| formula | space group | functional | remark | result |
|---|---|---|---|---|
| ordered AlAs0.4Sb0.6 | No. 44 | PET-OMat-S (machine-learned potential) | - | volume per atom 27 Å^3/atom |
| ordered Zn0.25Hg0.75Se0.25Te0.75 | No. 160 | PBEsol | doubtful | orientation-averaged phonon thermal conductivity at 300 K 0.732 W/m·K; isotropic average of the lattice thermal conductivity tensor at 300 K in the absence of isotopic disorder 0.734 W/m·K |
| ScGeSbSe4 | No. 160 | r2SCAN | doubtful: it includes the strain energy of another functional's geometry | heat of formation -0.8 eV/atom |
| Ti2Pt2InBi | No. 122 | PBEsol | - | volume per atom 20 Å^3/atom |
| ZrMo3S5Te3 | P3m1 | rVV10 | - | heat of formation -0.7 eV/atom |
| SiGe2S6 | Fdd2 | evGW@r2SCAN | - | calculated E_g (direct) 4.708 eV |
| CmNi2 | Fd-3m | HSE06 | - | volume per atom 15 Å^3/atom |
| L21 MnFe2Ga | Fm-3m | PBEsol+SOC | not the ground state | magnetization M 1.4 μB/atom |